Computed values

With r2SCAN with HSE06 band edges, we obtain for Ti on Al's site in InAlP2 in P-4m2 (remark: such peaks were too low in GaN; this method missed its lab check on levels) a vertical emission energy for radiative electron capture by the +1 state of 1.09 eV.

With r2SCAN+rVV10 with HSE06 band edges, we obtain for a W_Mg center in MgZnSe2 in No. 115 (an ordered alloy) (remark: such peaks were too low in GaN) a vertical emission energy for radiative hole capture by the +1 state of 1.09 eV.

Calculations on a Nb_Zn center in zinc blende ZnS in No. 216 with r2SCAN with HSE06 band edges (remark: such peaks were too low in GaN) yield a vertical emission energy for radiative electron capture by the +2 state of 2.22 eV.

With r2SCAN with HSE06 band edges, we obtain for H on Se's site in Zn4SeS3 in P-43m (an ordered alloy) (remark: such peaks were too low in GaN; this method missed its lab check on levels) a vertical emission energy for radiative hole capture by the -1 state of 1.20 eV.

Calculations on a Ce_Si center in beta-silicon nitride with r2SCAN with HSE06 band edges (remark: such peaks were too low in GaN; not checked against measurements) yield a vertical emission energy for radiative hole capture by the -1 state of 1.95 eV.

Calculations on a Sb_Ga center in Ga3AlP4 in No. 215 (an ordered alloy) with r2SCAN with HSE06 band edges (remark: such peaks were too low in GaN) yield a vertical emission energy for radiative electron capture by the +2 state of 1.05 eV.

Calculations on a Pd_Al center in Ga7AlAs8 in No. 216 (an ordered alloy) with r2SCAN with HSE06 band edges (remark: such peaks were too low in GaN) yield a vertical emission energy for radiative electron capture by the 0 state of 0.71 eV.

Calculations on a Mn_i center in MgZn7Se8 in No. 216 (an ordered alloy) with r2SCAN with HSE06 band edges (remark: a lower state may be missing; such peaks were too low in GaN) yield a vertical emission energy for radiative hole capture by the +1 state of 0.97 eV.

With r2SCAN with HSE06 band edges, we obtain for Pt on Ta's site in ferroelectric LiTaO3 in R3c (remark: such peaks were too low in GaN) a vertical emission energy for radiative electron capture by the 0 state of 2.91 eV.

With r2SCAN+rVV10 with HSE06 band edges, we obtain for a H_i center in GaAlSb2 in No. 115 (an ordered alloy) (remark: a lower state may be missing; such peaks were too low in GaN) a vertical emission energy for radiative hole capture by the 0 state of 0.59 eV.

Calculations on an Ag_i center in stibnite antimony sulfide with r2SCAN+rVV10 with HSE06 band edges (remark: a lower state may be missing; such peaks were too low in GaN) yield a vertical emission energy for radiative hole capture by the -1 state of 0.76 eV.

Calculations on a Ce_Al center in CuAu-I GaAlAs2 (an ordered alloy) with r2SCAN with HSE06 band edges (remark: such peaks were too low in GaN; not checked against measurements) yield a vertical emission energy for radiative electron capture by the +1 state of 1.37 eV.

Calculations on a Ru_i center in 2H-molybdenum ditelluride in No. 194 with r2SCAN+rVV10 with HSE06 band edges (remark: a lower state may be missing; a charge may not be stable; such peaks were too low in GaN) yield a vertical emission energy for radiative electron capture by the +1 state of 0.54 eV.

Calculations on Ir on Al's site in Al8SbAs7 in F-43m (an ordered alloy, on the 16e site with 3 As + 1 Sb neighbours at a mean 2.49 Å) with r2SCAN with HSE06 band edges (remark: such peaks were too low in GaN) yield a vertical emission energy for radiative electron capture by the +1 state of 0.66 eV.

With r2SCAN with HSE06 band edges, we obtain for a vanadium-for-Cd substitution in hawleyite (cadmium sulphide) (remark: a charge may not be stable; such peaks were too low in GaN; this method missed its lab check on levels) a vertical emission energy for radiative electron capture by the +2 state of 1.52 eV.

Calculations on an Ir_Al center in cubic aluminum antimonide with r2SCAN+rVV10 with HSE06 band edges (remark: such peaks were too low in GaN) yield a vertical emission energy for radiative hole capture by the -1 state of 0.92 eV.

Calculations on a W_i center in normal spinel magnesium aluminum oxide with r2SCAN with HSE06 band edges (remark: a lower state may be missing; an unsure finite-size correction; such peaks were too low in GaN) yield a vertical emission energy for radiative electron capture by the +4 state of 3.32 eV.

Calculations on a Li_Si center in silicon carbodiimide nitride in No. 41 with r2SCAN with HSE06 band edges + a polaron self-interaction correction (remark: an unsure finite-size correction; such peaks were too low in GaN) yield a vertical emission energy for radiative electron capture by the -2 state of 1.57 eV.